crystal & system & method & remark & transition level above valence band of amorphous In2O3 (0/-1) [eV] \\
\hline
N_O near the a-HfO2/a-In2O3 interface & 0.6 Å into the amorphous In2O3 from interface 1 & hybrid DFT (HSE06) & one site in one model; one charge is only metastable; the glass itself may hold the carrier; this method missed its lab check & 2.20 \\